r²SCAN predicts that In substituting for Al in Al2Se3 [I41md] (1 in 16) has a substitution energy of 0.83 eV.
PBEsol gives a Ge(In) center (site 1 of 2) in In2MgSe4 [No. 82] (1 in every 10 substituted) a substitution energy of 1.41 eV.